Calculated properties

Q: What does r²SCAN+rVV10 give for the etch step (*O)SiF3 + H2O(g) → *OH + SiF3(OH)(g) (H2O breaking the last Si-O back bond; once the site has reacted with 2 HF) on α-quartz SiO2(10-10) with 7.6 vicinal silanols per nm² (1.31 nm² cell)?
A: The interatomic distance between the newly bonded O and H atoms in the product is 0.97 angstrom.